Computed values

compound & symmetry & functional & result \\
\hline
triclinic ZnAs$_{2}$F$_{12}$ & P$\bar{1}$ & PET-MAD-S 1.6+D3(BJ) (machine-learned potential) & lowest zone-center optical phonon frequency (negative if imaginary) 66.43 1/cm \\
orthorhombic Cu$_{2}$SiSSe$_{2}$ & Cmc2$_{1}$ & MACE-MPA-0 (machine-learned potential) & lowest zone-center optical phonon frequency (negative if imaginary) 49.67 1/cm \\
tetragonal BeSiSb$_{2}$ & I$\bar{4}$2d & SevenNet-l3i5+D3(BJ) (machine-learned potential) & lowest zone-center optical phonon frequency (negative if imaginary) 84.83 1/cm \\
trigonal RaAs$_{2}$O$_{6}$ & P$\bar{3}$1m & PET-MAD-S 1.6 (machine-learned potential) & lowest zone-center optical phonon frequency (negative if imaginary) 87.77 1/cm \\
monoclinic Ba$_{2}$Hf$_{3}$O$_{8}$ & C2/m & DFT (PBEsol) & lowest zone-center optical phonon frequency (negative if imaginary) 85.53 1/cm; ⟨ε$_{∞}$⟩ 3.909; static refractive index n(0) averaged over directions 1.977 \\
trigonal Hf$_{2}$VC$_{3}$ & P$\bar{3}$m1 & PET-OMat-S (machine-learned potential) & lowest zone-center optical phonon frequency (negative if imaginary) 121.5 1/cm \\
tetragonal CaScTiPt$_{2}$ & I$\bar{4}$m2 & DFT (PBEsol) & lowest zone-center optical phonon frequency (negative if imaginary) 96.96 1/cm \\
Hf2Zr3C5 & C2/m & DFT (PBEsol) & lowest zone-center optical phonon frequency (negative if imaginary) 138.3 1/cm \\
monoclinic Bi$_{3}$GaO$_{6}$ & P2$_{1}$/c & DFT (r2SCAN) & lowest zone-center optical phonon frequency (negative if imaginary) -51.50 1/cm \\
rhombohedral Mn$_{2}$Fe$_{2}$Co & R$\bar{3}$m & MACE-MPA-0 (machine-learned potential) & lowest zone-center optical phonon frequency (negative if imaginary) 59.76 1/cm \\
trigonal Ti$_{6}$N$_{2}$O & P$\bar{3}$1m & DFT (PBEsol) & lowest zone-center optical phonon frequency (negative if imaginary) 188.4 1/cm \\
monoclinic LuInI$_{6}$ & C2 & PET-MAD-S 1.6+D3(BJ) (machine-learned potential) & lowest zone-center optical phonon frequency (negative if imaginary) 41.95 1/cm \\
hexagonal Co$_{3}$PtNi$_{3}$ & P6$_{3}$/m & MACE-MPA-0 (machine-learned potential) & lowest zone-center optical phonon frequency (negative if imaginary) 94.66 1/cm \\
tetragonal Ca$_{2}$CuFeO$_{3}$Se & P4/nmm & DFT (r2SCAN) & lowest zone-center optical phonon frequency (negative if imaginary) 26.86 1/cm \\
tetragonal RuPdGa$_{2}$ & P4/mmm & DFT (PBEsol) & lowest zone-center optical phonon frequency (negative if imaginary) 90.34 1/cm \\
Sc3ZnAl2 & P4/mmm & DFT (PBEsol) & lowest zone-center optical phonon frequency (negative if imaginary) 118.5 1/cm \\
monoclinic Sc$_{3}$MoN$_{4}$ & P2/c & DFT (PBEsol) & lowest zone-center optical phonon frequency (negative if imaginary) 138.2 1/cm \\
monoclinic In$_{2}$GaSb$_{3}$ & C2/m & DFT (PBEsol) & lowest zone-center optical phonon frequency (negative if imaginary) 17.15 1/cm \\
tetragonal Sc$_{5}$RhAu$_{4}$ & P4/mmm & DFT (PBEsol) & lowest zone-center optical phonon frequency (negative if imaginary) 39.82 1/cm \\
hexagonal LaIrSb & P$\bar{6}$2m & MACE-MPA-0 (machine-learned potential) & lowest zone-center optical phonon frequency (negative if imaginary) 50.90 1/cm \\
La2RhPtP2 & P-6m2 & SevenNet-l3i5 (machine-learned potential) & lowest zone-center optical phonon frequency (negative if imaginary) 55.44 1/cm \\
Pd7Cu4In & P-1 & SevenNet-0 (machine-learned potential) & lowest zone-center optical phonon frequency (negative if imaginary) 37.78 1/cm \\
Nb4CrN5 & I4/m & DFT (r2SCAN) & lowest zone-center optical phonon frequency (negative if imaginary) 125.7 1/cm \\
CaNb2O6 & C2/m & DFT (PBEsol) & lowest zone-center optical phonon frequency (negative if imaginary) 139.7 1/cm \\
monoclinic Ni$_{8}$Cu$_{3}$ & C2/m & DFT (PBEsol) & lowest zone-center optical phonon frequency (negative if imaginary) 104.1 1/cm \\
tetragonal CaPd$_{4}$Bi$_{2}$ & P4$_{2}$/mnm & DFT (PBEsol) & lowest zone-center optical phonon frequency (negative if imaginary) 26.00 1/cm \\
Mg3Hf2TiN6 & C2/m & MACE-MPA-0 (machine-learned potential) & lowest zone-center optical phonon frequency (negative if imaginary) -128.6 1/cm \\
ScTi3In3 & P63/m & DFT (PBEsol) & lowest zone-center optical phonon frequency (negative if imaginary) 74.94 1/cm \\
orthorhombic Co$_{5}$Pt$_{6}$Ni & Immm & DFT (PBEsol) & lowest zone-center optical phonon frequency (negative if imaginary) 96.97 1/cm \\
Nb8Co & I4/mmm & DFT (r2SCAN) & lowest zone-center optical phonon frequency (negative if imaginary) 106.5 1/cm \\
Zn5Se2Te3 & Imm2 & DFT (PBEsol) & lowest zone-center optical phonon frequency (negative if imaginary) 44.14 1/cm \\
HfZr2CN2 & I4/mmm & PET-OMAD-S (machine-learned potential) & lowest zone-center optical phonon frequency (negative if imaginary) 150.0 1/cm \\